## AlNOF4 [Pmmn]
the Bethe-Salpeter equation for an X-ray absorption spectrum (on r2SCAN's bands) results
remark: at one of O's 2 sites
Bethe–Salpeter O 1s photoabsorption cross section at the lowest-energy peak: 8.85 Mb

## NO2W2F13 [P-1]
the Bethe-Salpeter equation for an X-ray absorption spectrum (on r2SCAN's bands) results
Bethe–Salpeter O 1s photoabsorption cross section at the lowest-energy peak: 7.70 Mb

## nitrosyl fluoride (NOF) [Pnma]
the Bethe-Salpeter equation for an X-ray absorption spectrum (on r2SCAN's bands) results
Bethe–Salpeter O 1s photoabsorption cross section at the lowest-energy peak: 4.77 Mb

## Cu2SiC2O2F6 [P-3]
the Bethe-Salpeter equation for an X-ray absorption spectrum (on r2SCAN's bands) results
Bethe–Salpeter O 1s photoabsorption cross section at the lowest-energy peak: 7.20 Mb

## Ca2O2F2 [P-1]
the Bethe-Salpeter equation for an X-ray absorption spectrum (on r2SCAN's bands) results
remark: at one of O's 2 sites
Bethe–Salpeter O 1s photoabsorption cross section at the lowest-energy peak: 5.52 Mb

## OF2 [Imm2]
the Bethe-Salpeter equation for an X-ray absorption spectrum (on r2SCAN's bands) results
Bethe–Salpeter O 1s photoabsorption cross section at the lowest-energy peak: 9.78 Mb

## BaAg2(O2)Br2 [I4/mmm]
the Bethe-Salpeter equation for an X-ray absorption spectrum (on r2SCAN's bands) results
Bethe–Salpeter O 1s photoabsorption cross section at the lowest-energy peak: 4.46 Mb

## Ca4(O2)F6 [C2/m]
the Bethe-Salpeter equation for an X-ray absorption spectrum (on r2SCAN's bands) results
Bethe–Salpeter O 1s photoabsorption cross section at the lowest-energy peak: 5.45 Mb